First-principles data

## gas-phase abstraction reaction of Ti(CH3)Cl3 with OH to give Ti(CH2)Cl3 and H2O
transition-state theory with Eckart tunneling on r2SCAN-D4//ωB97X-D3(BJ) results
remark: not checked against measurements
log₁₀[k∞(100 °C)/(cm³ molec⁻¹ s⁻¹)]: -9.6
log₁₀[k∞(200 °C)/(cm³ molec⁻¹ s⁻¹)]: -10.0
log₁₀[k∞(300 °C)/(cm³ molec⁻¹ s⁻¹)]: -10.3
log₁₀[k∞(400 °C)/(cm³ molec⁻¹ s⁻¹)]: -10.6

## HfO2 (Pca21), polar orthorhombic structure, axes b < c < a, in shear on (001) along [010], other stresses relaxed
r²SCAN results
elastic strain energy per atom at a shear strain of 1.4%: 0.7 meV atom⁻¹
elastic strain energy per atom at a shear strain of 3.5%: 4.2 meV atom⁻¹
elastic strain energy per atom at a shear strain of 7%: 16.6 meV atom⁻¹
elastic strain energy per atom at a shear strain of 8.8%: 25.7 meV atom⁻¹
elastic strain energy per atom at a shear strain of 10.5%: 36.3 meV atom⁻¹
elastic strain energy per atom at a shear strain of 10.9%: 39.1 meV atom⁻¹

## AlP (F-43m) with Cd on 6.25% of the Al sites (1.5×10²¹ cm⁻³), periodic array of neutral dopants, at the undoped r2SCAN lattice, no spin-orbit coupling
r²SCAN results
remark: the same calculation in HSE06 missed its lab check
theoretical Eg(charged) − Eg(neutral) for the undoped host with as many holes in jellium: 0.053 eV
optical mass of the pristine host at the same hole density with compensating jellium: 0.672 m₀
unscreened plasmon energy of the undoped host at matched hole density in a homogeneous neutralizing background: 1.77 eV

## wurtzite Al0.67Sc0.33N(0001) thin-film capacitor with its top and bottom Mo(110) electrodes shorted together, 8 cation planes thick, ordered alloy with zigzag chains of the rarer cation, bcc Mo strained to fit the film, single domain, with Si in place of all the outermost cations at its top interface
PBEsol on r2SCAN+rVV10 geometries results
remark: not checked against measurements; an interface reacted; such voltages were far off in lab checks, mostly with the wrong sign
built-in bias Vbi (TE minus BE electron barrier, D = 0): 0.18 V

## amorphous HfO2 on an amorphous Al2O3 substrate, O atom (bonded to 1 Al at 1.77 Å and 2 Hf at 2.03 to 2.17 Å; 0.2 Å into the amorphous Al2O3 from the interface) in a stack
r2SCAN ΔSCF on HSE06 geometries results
remark: atoms' shifts narrowly missed their lab check; one small model of the interface
ΔEB(O 1s) referenced to the average line position inside the a-Al2O3 layer: -0.70 eV

## one F atom on free-standing monolayer 1H-WS2 with a double S vacancy spanning both faces at minimum separation, at the transition state for passing through
HSE06-D3(BJ) on r2SCAN+rVV10 geometries results
remark: bonds of the sheet break open
magnetic moment from the integrated net spin density: 1 Bohr magnetons
μ_anti,max (PAW sphere): 0.86 Bohr magnetons
μ_max (PAW sphere): 0.94 Bohr magnetons
theoretical HOMO–LUMO gap at the Γ point in a periodic sheet of 79 atoms: 1.46 eV

## bare (100)-oriented silicon surface with asymmetric dimers in a primitive (2×2) pattern, surface Si atom (bonded to 3 Si, and to Mo of the adsorbate; 0.4 Å below the adsorbate-free surface's top heavy atom) beside reacted MoO2Cl2 (split into ClMoO2 (on Si) and Cl (on Si)), coverage 0.85 per nm²
r2SCAN ΔSCF on r2SCAN+rVV10 geometries results
remark: its lab check passed, but had no case like this; other products may be lower
BE(Si 2p3/2) relative to E_vac of the surface prior to adsorption (single-line experimental calibration): 103.97 eV
Si 2p3/2 core-level shift with respect to the substrate line: -0.28 eV
Si 2p3/2 initial-state shift vs. the substrate line: -0.30 eV
ΔBE_final(Si 2p3/2) vs. substrate peak: 0.02 eV

## amorphous ternary oxide containing indium and zinc in a mole ratio of 1 to 2, O atom (bonded to 2 In and 2 Zn; 3.04 Å from the defect) at an O vacancy with one H 2.4 Å away (charge -1; as H on metal; the missing O was bonded to 2 In and 2 Zn; the metals nearest to the vacant site are In at 1.8 Å, Zn at 2.2 Å, In at 2.4 Å, Zn at 2.4 Å and Zn at 3.5 Å)
r²SCAN results
remark: such values missed their lab check; a learned potential made the glass; it may ionize in a larger cell; metals trap two of the electrons, and in HSE06 such forms are almost never as stable as charge +1
NQCC C_Q for ¹⁷O: 1.94 MHz
EFG tensor asymmetry: 0.52